| Crystal | Space group | Case | Theory | Remark | Result |
|---|---|---|---|---|---|
| AlGa2B3 | C2/m | - | r2SCAN | - | volume 12.6 Å³/atom |
| Mn2Lu3Si3 | Cmcm | - | r2SCAN | - | bulk modulus 94 GPa |
| Al8Mn4Th | I4/mmm | - | r2SCAN with spin-orbit coupling, self-consistent | - | self-consistent anisotropy constant K in r2SCAN -2.83 MJ/m³; self-consistent anisotropy energy per magnetic atom in r2SCAN -0.919 meV |
| Ni6Pd9In | P4/mmm | - | r2SCAN | the magnetic order is undecided | largest atomic moment 1.01 μB; magnetisation 0.41 T; size of the spin polarisation at Fermi level 78 %; lead of parallel spins over the best other order 1 meV per magnetic atom |
| Na2Mg3Pb2 | C2/m | - | G0W0@HSE06 with spin-orbit coupling | - | inversion energy by G0W0 (negative if inverted) -0.48 eV; margin of the class by G0W0 0.48 eV; lasting inversion energy by G0W0 -0.48 eV |
| Mn2CoBiO6 | P-3m1 | - | r2SCAN+U+rVV10 | the magnetic order is undecided | largest atomic moment 3.16 μB; magnetisation 0.98 T; size of the spin polarisation at Fermi level 100 %; lead of parallel spins over the best other order 0.0 meV per magnetic atom |
| NbCu3O4 | P63 | - | r2SCAN | - | formation energy -1.40 eV/atom |
| SnBaTl8Te6 | I4/m | - | r2SCAN+rVV10 | - | shear modulus 15 GPa; Young's modulus 38 GPa |
| Ta2SnCaO8 | C2/c | no spin | r2SCAN+rVV10 | - | density 7.44 g/cm³; cohesive energy 6.74 eV/atom |
| YLaC2 | Pmn21 | - | PBEsol | - | net magnetic moment 0.00 μB/atom |
| Mn4Rh2IrPt | I4/mmm | - | r2SCAN | - | bulk modulus 179 GPa |
| GeV2S4 | Fd-3m | - | r2SCAN | - | bulk modulus 85 GPa |